Calculated properties

crystal  symmetry  method  result
TaCr<sub>4</sub>Al<sub>3</sub>  P4/mmm  r2SCAN  cell volume per atom 14 Å³ per atom
La<sub>2</sub>Sb<sub>4</sub>O<sub>8</sub>BrCl  I4/mmm  PBEsol  incompressibility 76 GPa
ordered CdS<sub>0.25</sub>Te<sub>0.75</sub>  P3m1  HSE12  cell volume per atom 33 Å³ per atom
CuCdAlS<sub>3</sub>  Cm  PBEsol  electron effective mass m* 0.16 m0